First-principles data

compound & symmetry & system & method & E_vac − EF [eV] \\
\hline
CoInGe & Pnma & (100) face & r2SCAN meta-GGA & 4.51 \\
Ho4InS2 & Cmcm & (023) face & r2SCAN+rVV10 & 3.29 \\
Y4Mg3Tl & R-3m & (01-18) surface & r2SCAN meta-GGA & 3.74 \\
Ti4Co4Ge7 & I4/mmm & (301) face, NSP calculation & r2SCAN meta-GGA & 4.65 \\
Sc2Pt & Pnma & (101) face & r2SCAN meta-GGA & 3.50 \\
Ti2Fe3Pt3 & Pmmm & (112) face & r2SCAN meta-GGA & 4.76 \\
cubic perovskite BaMoO3 & Pm-3m & (211) surface & r2SCAN meta-GGA & 3.30 \\
Pt8In & I4/mmm & (301) surface & r2SCAN meta-GGA & 5.41 \\